Computed values

Crystal	Symmetry	Method	net magnetization [μB/atom]
AlZnPS	#160	r2SCAN	0.0
HgTl2SiSe4	#121	r2SCAN	0.0
Mg2SbN3	C2/m	r2SCAN	0.0
chalcopyrite lithium thioindate	#122	r2SCAN+rVV10	0.0
half-Heusler FeTiSb	-	r2SCAN	0.3
HgCuSe2	#122	r2SCAN	0.0
Th2Al3Si	Pmm2	r2SCAN	0.0
SnAu2SeS2	#36	r2SCAN+rVV10	0.0